{"compound": "Rh3Te8", "space_group": "R-3", "system": "Se substituting for Te (4-fold site), 1 in 24", "method": "PET-OMAD-S (machine-learned potential)", "substitution energy [eV]": 0.14}
{"compound": "BiSn3Au3", "space_group": "R-3, No. 148", "method": "r²SCAN+SOC", "E_f [eV per atom]": 0.01}